First-principles data

- HfVCS [P6̄m2], at the lattice parameters of HfNbCS: DFT (PBEsol) phonon-limited in-plane resistivity ρab at 300 K 75.06 μΩ cm, phonon resistivity ρph parallel to c at T = 300 K 148.8 μΩ cm, dimensionless electron–phonon coupling λel-ph 1.000, 300 K electron mean free path 1.737 nm